* Ge3Si2Sn (Imm2, no. 44), under uniaxial strain of -3% in the [010] direction: PBEsol volume per atom 23 A^3/atom
* Bi2O6Zn (P4_2/mnm, no. 136): HSE06 (remark: doubtful: the step to a band edge, which was taken from another method's bands, may not hold here) computed band gap 0.0 eV [expt.: optical gap = 1.7 eV (diffuse reflectance)]
* Co10NiPd5 (Pm, no. 6), under uniaxial strain of +1% in the [001] direction: EAM (force field) volume per atom 12 A^3/atom
* AgBiCl6Rb2 (P4/mmm, no. 123): PBE unit cell dimension a 5.420 Å, lattice constant c 11.40 Å, mass per unit volume 3.473 g/cm^3, average nearest-neighbor distance 2.847 Å